DFT results

- BiYO2Se (Cmcm): LDA (remark: doubtful: it includes the strain energy of another functional's geometry) formation energy -2.3 eV per atom
- AlSiP (R3m): optB88-vdW (remark: doubtful: it includes the strain energy of another functional's geometry) formation energy -0.4 eV per atom